Simulation summary

compound	case	method	remark	average high-frequency dielectric constant ε∞
tetragonal (P42/nmc) HfO2 with La on 6.25% of the cation sites and compensating vacancies on 1.56% of the O sites	clamped to the polar phase's (111) plane at -2% biaxial strain, in its own lowest orientation, one quasi-random Hf30La2O63 cell	DFT-LDA	not checked against measurements; the tetragonal cell is distorted, and is tetragonal only on average	5.16
tetragonal (P42/nmc) Hf0.5Zr0.5O2 co-doped with La on 12.5% and Si on 6.25% of the cation sites, with compensating vacancies on 3.12% of the O sites	zero pressure, one Hf13Zr13La4Si2O62 SQS	DFT (r2SCAN)	not checked against measurements; the tetragonal cell is distorted, and is tetragonal only on average	4.65
Gd,Ge-codoped m-ZrO2 (P21/c), 12.5% Gd and 6.25% Ge per cation site, compensating V_O on 3.12% of O sites	zero pressure, one Zr26Gd4Ge2O62 SQS	DFT (r2SCAN)	not checked against measurements	4.65
monoclinic (P21/c) Hf0.5Zr0.5O2 with Ca on 3.12% of the cation sites and compensating vacancies on 1.56% of the O sites	stress-free, one quasi-random Zr16Hf15CaO63 cell	DFT (PBEsol)	not checked against measurements	5.06